Compound  Case  Theory  Remark  Result
gas-phase dissociation InMe(Me-amd) → In(Me-amd) + CH3  Me-amd: N,N'-dimethylacetamidinato  PBE0-D3(BJ)//ωB97X-D3(BJ)  not checked against measurements  D_0 0.92 eV
wurtzite BeO  carbon incorporated on the oxygen sublattice (C_O)  r²SCAN  the spin is unsure; this charge state isn't settled  on-site magnetic moment of C in the +3 charge state, integrated over the PAW sphere 0.42 μ_B; on-site magnetic moment of C in the +1 charge state, integrated over the PAW sphere 1.25 μ_B; on-site magnetic moment of C in the 0 charge state, integrated over the PAW sphere 0.80 μ_B; on-site magnetic moment of C in the -1 charge state, integrated over the PAW sphere 0.38 μ_B
monoclinic Ga₂O₃  interstitial tantalum atom (Taᵢ)  DD-RSH-CAM  a lower state may be missing; spin-orbit coupling matters here, and is left out; less sure for a partly filled d or f shell; an unsure finite-size correction; the host's gap may be too wide; this method missed its lab check  transition level (5+/3+) above Ev 4.07 eV; transition level (5+/3+) below Ec 1.67 eV
an O vacancy with added 2 H near the interface of amorphous Al2O3 on amorphous InGa3Zn2O8  1.1 Å into the amorphous InGa3Zn2O8 from interface 1  HSE  one site in one model; one charge is only metastable; includes a wider rearrangement of the stack; this method missed its lab check  Fermi level above the amorphous InGa₃Zn₂O₈ VBM at which charge states +2 and +1 have equal formation energy 5.68 eV
V_O in amorphous In-Ga-Zn-O (In:Ga:Zn = 4:2:3 at. ratio)  mean over samples  HISS + transition-state theory with r²SCAN prefactors  a learned potential made the glass; not checked against measurements  Ea of defect diffusion in charge state +2, 100–400 °C 1.57 eV
gas-phase ion-pair formation e⁻ + ZnMe(dmp) → Zn(dmp)⁺ + CH3⁻ + e⁻  dmp: 3-dimethylaminopropyl  ωB97M-V//ωB97X-D3(BJ)  not checked against measurements  thermochemical reaction threshold ΔE(0 K) 8.80 eV
c-[CCHCH(O)CHCHCH]* + O* → c-[CCCH(O)CHCHCH]* + OH* on Rh(211)  -  r²SCAN+rVV10//rev-vdW-DF2  not checked against measurements; the slab's lower magnetic state isn't used  energy change of the surface reaction, each species adsorbed on its own -0.65 eV
InP  gallium incorporated on the phosphorus sublattice (Ga_P), net magnetization 3 μB (q = +1), 2 μB (q = 0)  HISS + one-dimensional multiphonon theory with HSE06 coupling  the same atoms are lower as another defect; the spin is unsure; from an extrapolated curve; other routes probably dominate; such values missed their lab check badly, and real capture can be far faster  direct non-radiative multiphonon capture cross-section for electrons at 300 K, defect initially in charge state +1 9.5e-22 cm²
gaseous RuH(CO)4⁻  singlet, anion of: tetracarbonylhydridoruthenium  ωB97X-D3(BJ)  -  Hirshfeld partial charge on ruthenium 0.07 e; Hirshfeld partial charge on hydrogen -0.12 e; Hirshfeld q_min(CO ligand) -0.25 e; most positive Hirshfeld fragment charge of any coordinated CO -0.20 e
F in place of one Mo atom 2.5 Å below the Mo(111) surface  F relaxes off the site  BEEF-vdW on rescaled rev-vdW-DF2 geometries  the same calculation in rev-vdW-DF2 missed its lab check on pure metals; a host atom moved far off its site; metastable, as a structure with a displaced host atom lies over 1 eV lower  E_sub (F from HF(g) − ½H₂(g), Mo to Mo(s)) 3.64 eV; segregation energy ΔE_seg referenced to a like site 5.2 Å beneath the surface (negative values favour this site) -0.29 eV
InSb model cluster InCl₂(H₂O)-SbH₂ at the second intermediate of its indium–antimony bond cleavage by HF in aqueous medium  3 further explicit waters, etchant at 1 mol/L, a path on which the metal first binds the new group; at this point: with the bond whole and a new group other than water on the metal  B3LYP-D4/C-PCM  -  d(In–Sb) for the bond to the leaving group 2.960 angstrom; internuclear separation R(In–F) of the new bond 2.099 angstrom; angle θ between the newly formed bond and the bond to the leaving group (LG) 166 deg
isolated neutral Co–Cu atom pair  lowest electronic state found, relative to the separated-atom limit  scalar-relativistic MP2  not checked against measurements  pair potential V(r) at r = 0.25 Å 8303.5 eV; pair potential V(r) at r = 0.3 Å 5373.1 eV; pair potential V(r) at r = 0.35 Å 3675.4 eV; pair potential V(r) at r = 0.4 Å 2532.1 eV; pair potential V(r) at r = 0.45 Å 1729.5 eV; pair potential V(r) at r = 0.5 Å 1207.8 eV
the gas-phase dissociative electron attachment e⁻ + AlMe2(hfac) → AlMe(hfac)⁻ + CH3  hfac: hexafluoroacetylacetonato  B2GP-PLYP-D3(BJ)//ωB97X-D3(BJ)  not checked against measurements; a ground state's spin is unsure  thermochemical reaction threshold ΔE(0 K) 1.12 eV
amorphous In-Zn oxide (In:Zn = 1:2)  O atom (bonded to 3 In and 1 Zn; 3.10 Å from the defect) at an O vacancy (charge 0; the missing O was bonded to 4 In; nearest metals In at 1.7 Å, In at 1.8 Å, In at 2.5 Å, Zn at 2.9 Å and In at 2.9 Å)  HSE06 on r²SCAN geometries  such values missed their lab check; a learned potential made the glass; includes a lasting rearrangement of the glass  ¹⁷O QCC (C_Q) -2.21 MHz
bare Cu(111) surface  reaction Ru(EtCp)2 → C14H17Ru* + H* (by C-H scission; Ru(EtCp)2 = bis(ethylcyclopentadienyl)ruthenium) at a full inhibitor layer of butylamine (bound by BuNH2 → C4H10N* + ½ H2; 6.1 per nm²), 1.48 nm² slab cell, gas phase at 10 Pa  transition-state theory on r²SCAN+rVV10  not checked against measurements; a surface atom is drawn up, over an unknown barrier; an inhibitor lifts off the surface, over an unknown barrier; from a constrained structure, not a true saddle; includes a rearrangement of the surface; the final products' energy is unknown; with estimated vibrations  lg(r_net / s⁻¹) per site, competing pathways excluded, T = 150 °C -34.2; lg(r_net / s⁻¹) per site, competing pathways excluded, T = 250 °C -27.7; lg(r_net / s⁻¹) per site, competing pathways excluded, T = 350 °C -23.3
CH₃O/Mo₃Si(110) adlayer system with Si termination  periodic surface cell of 1.35 square nanometres  rev-vdW-DF2  the surface itself rearranges  work function of the adsorbate-covered surface at 11.8 per nm² 2.77 eV; mean net charge per adsorbate from Bader analysis, coverage 11.8 per nm² -0.81 e